HgInAsSe (R3m) (temperature: 300) was studied in hybrid DFT (HSE06), where its HSE06 κ_ph(300 K) along the crystallographic c axis from the Peierls–Boltzmann equation equals 1.67 W/mK.